First-principles data

| compound | space group | system | theory | remark | result |
|---|---|---|---|---|---|
| Pb2K2AsSb | P3m1 | bismuth at the antimony position, site fraction 1/4 | optB88-vdW | - | substitution energy 0.2 eV |
| Cr4W3V | P4/mmm | (110) surface plane, t_film = 4.2 Å | PBEsol+DMFT | - | largest screened d-shell local moment in the paramagnetic phase 0.467 Bohr magnetons; largest instantaneous d-shell magnetic moment 2.065 Bohr magnetons; mass enhancement m*/m 1.301 |
| AlIrO4 | I41md | neutral nitrogen in an interstitial position, supercell size: 48 atoms, reference: pure elements | r2SCAN | - | defect formation enthalpy ΔHf 5.0 eV |
| Al7ZnBa2 | P-4m2 | potassium at the barium position, site fraction 1/8 | r²SCAN+D3(BJ)+SOC | - | N(E) within ~0.4 eV of EF 0.290 states/eV per atom |
| BiSn2Sb3Te8 | Cm | neutral tellurium interstitial, 42-atom host supercell | HSE06 | - | calculated largest eigenvalue gap in the neighborhood of the Fermi level 0.503 eV; calculated E_LUMO − E_HOMO 0.503 eV |
| SnHfS3Se | P3m1 | arsenic at the sulfur position (site 4 of 6), site fraction 1/18 | BEEF-vdW | doubtful: the moment doesn't fit the electron count, so bands are partly filled on this k-mesh | calculated largest eigenvalue gap in the neighborhood of the Fermi level 0.583 eV; calculated E_LUMO − E_HOMO 0.000 eV |
| IrCo2Fe13 | P4/mmm | - | HSE06 | - | N(E) within ~0.4 eV of EF 0.404 states/eV per atom; spin polarization near the Fermi level -46.64 %; largest on-site spin moment 3.159 Bohr magnetons; excess enthalpy over a mechanical mixture of P4/mmm Fe13Ir3 and P4/mmm Fe13Co3 2.291 meV per atom |
| Mo3WS4Se4 | Imm2 | arsenic at the sulfur position (next to 2 Mo and 1 W), 25% As doping | HSE06 | - | calculated largest eigenvalue gap in the neighborhood of the Fermi level 0.701 eV; calculated E_LUMO − E_HOMO 0.000 eV |